DFT results

Mg3SeS2 [Cc] by r²SCAN+rVV10 → computed band gap 3.72 eV
InK2Sb [Pbcm, #57] by r²SCAN → magnetic moment per atom 0.00 μB per atom
Ge2Th [Cmcm, #63], (021) facet by r²SCAN → surface energy per unit area 0.86 J/m²
NbPt2 [Immm, #71], (001) facet by PBEsol → surface energy per unit area 2.59 J/m²
W7Mo [R-3m] by r²SCAN → atomic volume 15.9 Å³/atom
AgCuHgSe4Si [I-4, #82] by r²SCAN → magnetic moment per atom 0.00 μB per atom
Sb4Se3 [Pnma] by HSE06+D3 → computed band gap 1.24 eV
AlCdCuTe3 [Cm, #8] by r²SCAN → atomic volume 29.8 Å³/atom
Ba3C3IrN3 [P6_3/m, #176] by r²SCAN → lattice thermal conductivity along the a axis at 300 K from the Boltzmann transport equation with r2SCAN 1.54 W/(m K), component of the lattice thermal conductivity tensor along b at 300 K (DFT-r2SCAN, BTE) 1.54 W/(m K), lattice contribution to the c-axis thermal conductivity at 300 K from Boltzmann transport theory at the r2SCAN level 2.86 W/(m K), thermal-conductivity-weighted median phonon mean free path at 300 K from r2SCAN BTE calculations 35.2 nm, isotopically pure average lattice thermal conductivity at 300 K (r2SCAN, BTE) 1.99 W/(m K), 4-phonon to total scattering rate ratio for heat-carrying modes (phonon BTE, r2SCAN, 300 K) 21.1 %
PbS3 [P21/m], (100) surface by r²SCAN+rVV10 → surface energy per unit area 0.23 J/m²
BaLaSmCuO5 [Cmmm] by Boltzmann equation in r²SCAN+U (remark: without scattering by spins) → κ_lat anisotropy ratio (max/min) at 300 K from BTE calculations using r2SCAN with a Hubbard U correction 1.27, r2SCAN+U BTE phonon thermal conductivity κph in the direction of poorest heat conduction at 300 K 2.74 W/(m K), average lattice thermal conductivity at 300 K (r2SCAN+U) 3.05 W/(m K)
In2O2Y5 [Imma, #74] by r²SCAN → lowest principal value of ρe-ph at 300 K from r2SCAN with any correction for spin-orbit interaction 71.19 μΩ cm
MnO12V4 [C2, #5] by Boltzmann equation in the hybrid HSE06 (remark: without scattering by spins) → anisotropy factor κ_lat(max)/κ_lat(min) at T = 300 K from the BTE with the HSE06 hybrid functional 1.45, min. principal κL (300 K, BTE, HSE06) 1.52 W/(m K), average lattice thermal conductivity at 300 K (HSE06) 1.76 W/(m K)
AlSb2Te [P4/mmm, #123], (102) facet by r²SCAN+rVV10 → electron work function 4.22 eV
ClMoO4Tm [C2/m, #12] by r²SCAN → atomic volume 16.6 Å³/atom
In3N2Y7 [I4/mmm, #139] by PBEsol → formation enthalpy -0.97 eV atom⁻¹